Calculations on Sc2Ti2NbC2N3 [R-3m] with PBEsol with the coupling to phonons yield a Sommerfeld coefficient γ of 8.88 mJ/(mol K²). With a fit to the RPA's screening (on r2SCAN's bands), we obtain for Sn₂CaN₂ [P3̄m1] an inverse range of the screening of 1.27 Å⁻¹.